Simulation summary

Q: What does PBE+U give for Gd2AuP2As [Pnma]?
A: The formation energy is -0.96 eV per atom.

Task: estimate the LDA result for SnSi2O6 [C222] (remark: doubtful: it includes the strain energy of another functional's geometry).
Answer: formation energy -2.59 eV per atom

Q: What does GGA-PBEsol give for MnCdTe2 [P-3m1]?
A: The formation energy is -0.08 eV per atom.

Task: estimate the GGA-PBEsol result for Mg2HfSnO6 [P4/mmm].
Answer: formation energy -2.10 eV per atom

Q: What does r2SCAN+rVV10 give for SnGe2C [P3m1]?
A: The formation energy is 0.47 eV per atom.

Task: estimate the GGA-PBEsol result for CuVSSe [Pmm2].
Answer: formation energy -0.43 eV per atom

Q: What does GGA-PBE give for Sn3V2S2Se8 [P3m1] (remark: doubtful: it includes the strain energy of another functional's geometry)?
A: The formation energy is -0.38 eV per atom.

Task: estimate the GGA-PBEsol result for InGaSb2 [Cm] (Cm configuration, 54% heteroatomic pairs).
Answer: formation energy -0.08 eV per atom

Task: estimate the MACE-MPA-0 (machine-learned potential) result for HfZr2N3 [I4/mmm].
Answer: formation energy -1.77 eV per atom

Task: estimate the RPBE result for V2Se5 [I4/mmm] (remark: doubtful: it includes the strain energy of another functional's geometry).
Answer: formation energy -0.16 eV per atom

Task: estimate the BLYP result for LuSe [P63mc] (remark: doubtful: it includes the strain energy of another functional's geometry).
Answer: formation energy -1.17 eV per atom

Task: estimate the PET-OMat-S (machine-learned potential) result for IrCo2NiCu4 [P4/mmm].
Answer: formation energy 0.22 eV per atom

Task: estimate the GGA-PBE result for Na6LiAgS4 [C2/m].
Answer: formation energy -1.03 eV per atom

Task: estimate the revPBE result for Li2TaNbO6 [C2] (remark: doubtful: it includes the strain energy of another functional's geometry).
Answer: formation energy -2.47 eV per atom

Q: What does r²SCAN give for Ba2TiSnO6 [Amm2] (remark: doubtful: it includes the strain energy of another functional's geometry)?
A: The formation energy is -2.95 eV per atom.

Q: What does optB88-vdW give for W3Ta4 [R-3m]?
A: The formation energy is 0.30 eV per atom.